Calculated properties

## trigonal In4GaAlN6 (P3, no. 143), neutral interstitial O atom (O_{i}), 36 atoms per supercell
DD-PBE0 results
computed widest gap near the Fermi level: 1.586 eV
computed gap between filled and empty levels: 1.586 eV

## tetragonal In2Al5Sb7 (I-4m2, no. 119), neutral Al vacancy (VAl) (site 3 of 3), 28 atoms per supercell
SOGGA results
computed widest gap near the Fermi level: 0.301 eV
computed gap between filled and empty levels: 0.000 eV

## tetragonal Ir3Ni (I4/mmm, no. 139), (100) surface plane, 7.5-Å-thick slab
LDA results
computed band gap: 0.0 eV

## monoclinic MgLa2Y (C2/m, no. 12), neutral Y vacancy (VY), 32-site supercell, all Δμ = 0 relative to the elemental phases
optPBE-vdW results
remark: doubtful: it includes the strain energy of another functional's geometry
formation energy: 1.6 eV